Calculated properties

With r2SCAN shifted to the HSE06 gap, we obtain for CaTaO2N (P21/c) an index of refraction at 589 nm for light polarized perpendicular to the ab-plane of 2.38, a refractive index na at 589 nm of 2.81 and a refractive index along the b axis at 589 nm of 2.88.